Calculated properties

| Crystal | Space group | Case | Theory | Remark | Result | measured |
|---|---|---|---|---|---|---|
| trigonal CaGa₂Si₂O₈ | #165 | - | MACE-MPA-0 (machine-learned potential) | - | ΔE_f -2.71 eV per atom | - |
| trigonal NbSnS₂Se₂ | #156 | +1.6% biaxial strain parallel to (0001), zero out-of-plane strain | vdW-DF-cx | - | density of electronic states g(E) within roughly 0.2 eV on either side of the Fermi level 0.457 states/eV per atom | - |
| trigonal GaAlB₂N₄ | #156 | - | rev-vdW-DF2 | - | a-axis lattice constant 2.751 angstrom; lattice parameter c 12.88 angstrom; mass density 3.430 g/cm³; avg. NN distance r_NN 1.691 angstrom; shortest bond length from N to its first coordination sphere 1.589 angstrom; longest N bond length in the first coordination shell 1.829 angstrom | - |
| hexagonal BAlN₂ | #187 | - | DFT-r2SCAN | - | calculated electronic band gap 3.19 eV | - |
| monoclinic Al₂Hf₂O₇ | #12 | - | DFT-r2SCAN | - | ΔE_f -3.40 eV per atom | - |
| β-V₂N | #162 | - | PW91 | doubtful: it includes the strain energy of another functional's geometry | ΔE_f -0.99 eV per atom | formation enthalpy -264.5 kJ/mol (298 K) |
| rhombohedral IrCo₂Ni | #166 | same cell size and shape as FeCo₂Ni | revPBE | - | density of electronic states g(E) within roughly 0.2 eV on either side of the Fermi level 1.329 states/eV per atom; average v_F 2.950 10⁵ m/s; spin polarisation near the Fermi level -33.76 %; largest local spin magnetic moment μ_spin 1.647 μB | - |
| In2Au3Sn2 | C2/m | - | PET-OMat-S (machine-learned potential) | doubtful: it relaxed to a cell whose proportions differ from the given one's by over 8%; without LO-TO splitting | highest optical phonon frequency at Γ 122 cm⁻¹ | - |